Computed values

When Fe [I4/mmm] (+2.4% biaxial strain in the (001) plane, other dimensions held) is calculated with EAM (force field) (remark: doubtful), the strain-induced change in total energy is 8.315 meV per atom and the avg. in-plane stress (+ = tension) is 4.414 GPa.